Calculated properties

Sc6AlAs2 [P-62m, hexagonal]; r²SCAN; Js: 0.36 T; electron spin polarisation at εF: -51 %
V5Fe [Cmmm, orthorhombic]; r²SCAN; Js: 0.003 T; electron spin polarisation at εF: 13 %
Rb2LaCu3F12 [R-3m]; r²SCAN; Js: 0.18 T; electron spin polarisation at εF: -100 %
NaBeTiTe3 [P2_1/m, monoclinic]; r²SCAN+rVV10; Js: 0.074 T; electron spin polarisation at εF: 100 %
La2MnAl3 [R-3m, rhombohedral]; r²SCAN; Js: 0.33 T; electron spin polarisation at εF: 13 %
CuC10N2H6I4Cl2 [P-1, triclinic]; r²SCAN+rVV10; Js: 0.027 T
A15 Fe; r²SCAN; Js: 2.61 T; electron spin polarisation at εF: -71 % [measured: Fe (Im-3m): saturation magnetisation 2.14 T (290 K)]
CsMnRuCl6 [P312]; r²SCAN+U+rVV10; Js: 0.17 T
LaAl2 [Imma]; r²SCAN; Js: 0.10 T; electron spin polarisation at εF: -32 %
CrSI [Pmmn, orthorhombic]; r²SCAN+rVV10; Js: 0.46 T
CaCe(CO3)2F [C2/c]; r²SCAN+U; Js: 0.087 T
BaLa5Sn3 [P6_3/mcm, hexagonal]; r²SCAN; Js: 0.15 T; electron spin polarisation at εF: 23 %
Ti2NbPt3 [Imma, orthorhombic]; r²SCAN; Js: 0.13 T; electron spin polarisation at εF: 7 %
Ba2Mn5Ge4 [C2/m, monoclinic]; r²SCAN; Js: 0.17 T; electron spin polarisation at εF: 29 %
ZrCoZn11 [C2/m, monoclinic]; r²SCAN; Js: 0.081 T; electron spin polarisation at εF: -28 %
KCrSn2Br8 [P-1]; r²SCAN+U+rVV10; Js: 0.093 T